Computed values

We ran DFT (r2SCAN) on diamond (Fd-3m) with Te on 0.781% of the C sites (1.4×10²¹ cm⁻³) (periodic array of neutral dopants, at the undoped r2SCAN lattice, site symmetry 3m, no spin-orbit coupling) (remark: not checked against measurements; another form is close in energy, and other methods may prefer it) and found that its calculated average position of the impurity-derived gap band with respect to the valence band top is 3.66 eV, its calculated energy of the in-gap impurity band bottom with respect to the valence band edge is 3.37 eV, its calculated upper edge of the in-gap impurity band relative to the VBM is 3.84 eV, its proportion of in-gap impurity band states occupied by electrons is 100 %, its Te-projected weight of the in-gap impurity band is 35 % and its contribution from the neighbours of Te to the impurity band in the band gap is 31 %. We ran hybrid DFT (HSE06) on substitutional Zn on an Hf site near the amorphous HfO₂/amorphous InGaZn₄O₇ interface (layer: amorphous HfO₂, distance from interface 1: 2.5 Å, bonded atoms: 7 O) (remark: one site in one model) and found that its total spin magnetic moment (q = 0) is 0.00 μB, its Zn–O bond length, the shortest bond of the Zn atom, in charge state 0 is 1.878 Å and its partial charge of the zinc atom from intrinsic atomic orbitals, charge state 0 is 1.50 e. When EtCpH/Ir(100) (EtCpH: 1-ethylcyclopentadiene) is calculated with detailed balance with unit sticking on optB88-vdW//rev-vdW-DF2 (remark: the same calculation in rev-vdW-DF2 missed its lab check on binding energies), the base-10 logarithm of the desorption rate constant in s⁻¹ at 200 °C is -12.7, the base-10 logarithm of the desorption rate constant in s⁻¹ at 300 °C is -7.1 and the base-10 logarithm of the desorption rate constant in s⁻¹ at 400 °C is -3.2. We ran r2SCAN+rVV10 on the band of the rock of NH2 bonded to Si (mixed with the motion of the slab's own bonds; Si-N stretch of NH2 bonded to Si; 4 modes per cell) at the reacting site after the step N-H* + HfCl4 → N-HfCl3* + HCl on NH₂-functionalized (101) face of α-cristobalite SiO₂ (4.9 groups/nm²) (1.6 nm² surface cell) (remark: such values missed their lab check in r2SCAN+rVV10; one of several forms of this termination; the product may have lower forms) and found that its ω_harm (intensity-weighted mean) is 899 cm-1. When the loss of one O atom from adsorbed MoO₂Cl₂ to the Mo(321) surface, leaving MoOCl₂* and O*, at a NH precoverage of 12.6 per nm² (supercell area of 1.11 nm²) is calculated with optB88-vdW//rev-vdW-DF2 (remark: the same calculation in rev-vdW-DF2 missed its lab check on clean surfaces' barriers; the barrier may be far too high, as the path may not begin at the reactant's lowest pose; the layer rearranges into a higher form than its reference, and a lower one may exist; the barrier may be far too high, as the top wasn't joined to the reactant; no saddle, as the path falls straight to the products), the E_max(proposed path) − E(gas-phase reactant) is -2.87 eV. When a Zn atom (bonded to 4 O; 3.71 Å from the defect) at an O vacancy holding one H (charge -1; as H on metal; the missing O was bonded to 1 In, 1 Ga and 1 Zn; nearest metals Ga at 1.5 Å, Zn at 1.9 Å, In at 2.0 Å, Zn at 3.4 Å and Zn at 3.7 Å) in amorphous In-Ga-Zn oxide (In:Ga:Zn = 2:1:2) is calculated with DFT (r2SCAN) (remark: not checked against measurements; a learned potential made the glass; it may ionize in a larger cell; metals trap two of the electrons, and in HSE06 such forms are almost never as stable as charge +1; without the cell's charged background, about 0.2 eV higher per unit of positive charge; with the core hole its sign may differ), the Zn 1s binding energy shift without final-state effects, relative to the Zn average in the defect-free film is 0.01 eV and the Zn 1s binding energy shift in the initial-state approximation, relative to the same atom without the defect is 0.17 eV. When an isolated Ti adatom at a close-packed step edge of Rh(100) is calculated with transition-state theory on RPBE with PBEsol's prefactor (remark: the same calculation in r2SCAN+rVV10 missed its lab check on barriers), the k_terrace per path for hopping (T = 25 °C) is 4.3 s⁻¹, the k_terrace per path for hopping (T = 100 °C) is 1000 s⁻¹, the k_terrace per path for hopping (T = 250 °C) is 500000 s⁻¹ and the k_terrace per path for hopping (T = 400 °C) is 1.6e+07 s⁻¹. When the gallium-carbon pair (Ga_{Hf}–C_{O}) in ordered Hf₀.₅Zr₀.₅O₂ [Pc] (ordered alloy, lowest-energy configuration for each charge state) is calculated with DD-r2SCAN (remark: not checked against measurements), the minimum principal component of the elastic dipole tensor, charge state +1, Fermi level at the valence band maximum (positive for expansion) is -2.7 eV, the middle eigenvalue of the elastic dipole tensor, charge state +1, E_F at the valence band maximum (positive for lattice expansion) is 4.9 eV and the highest elastic dipole principal value for the defect with charge +1, Fermi level at the top of the valence band (expansion positive) is 10.0 eV. We ran LAK on r2SCAN geometries on an O atom (bonded to 3 In; 3.16 Å from the defect) at an O vacancy (charge 0; the missing O was bonded to 4 In; nearest metals In at 1.9 Å, In at 2.2 Å, In at 2.3 Å, In at 2.7 Å and In at 3.9 Å) in a-InGaZnO (In:Ga:Zn = 4:1:1) (remark: such values missed their lab check; a learned potential made the glass) and found that its C_Q(¹⁷O) is 4.76 MHz. We ran DD-PBE0 on HSE06 geometries on Al on Si's site next to Mg on Si's site in 4H-SiC [P63mc] (4H polytype, charge 0, spin 3/2, on the hexagonal site of Si and the quasi-cubic site of Si, about Cs symmetry, nucleus: Si with 4 C at 1.86 to 1.89 Å, 3.69 Å from the atom with the most spin, mean of 2 alike) (remark: the isotropic part lacks core polarization) and found that its Fermi-contact hyperfine coupling a for silicon-29 is 7.93 MHz and its anisotropic part b of the silicon-29 hyperfine interaction (where A∥ = a + 2b) is -0.48 MHz. When platinum substituting for indium (Pt_{In}) in ordered In₀.₅Al₀.₅P [P4̄m2] is calculated with r2SCAN with HSE06 band edges, the lowest stable defect charge state is -2 e. When an O atom (of a hydroxyl; neighbours In at 2.09 Å (which has 5 O), In at 2.14 Å (6 O), In at 2.55 Å (6 O); H at 0.992 Å; 0.99 Å from the defect) at interstitial H (charge +1; as a hydroxyl; nearest metals In at 2.5 Å, In at 2.5 Å, In at 2.8 Å, In at 3.0 Å and In at 3.1 Å) in amorphous indium gallium oxide with an atomic In:Ga ratio of 2:1 is calculated with LAK on r2SCAN geometries (remark: such values missed their lab check; a learned potential made the glass; the sign means little, as η is near 1), the C_Q(¹⁷O) is -4.99 MHz and the asymmetry parameter η of the electric field gradient tensor is 0.87.